Calculated properties

* monoclinic Cu₄Al₂InBS₈ in C2, -1% equibiaxial strain in (001): r2SCAN largest Cu–ligand distance in the first coordination shell 2.415 Å, lattice strain perpendicular to the (001) planes 0.835 %